We ran r2SCAN+U with 2.5 eV on V on the (0 1 0) surface plane of VFeSi2O6 [Pbca, No. 61] (on: cation, u: V 2.5) and found that its adsorption energy E_ads of CO on a surface metal or metalloid cation is -0.92 eV, its adsorption energy E_ads of H2O on a surface metal or metalloid cation is -1.30 eV and its relative energy of adsorption ΔEad(CO) − ΔEad(H2O) at a surface metal or metalloid ion is 0.38 eV.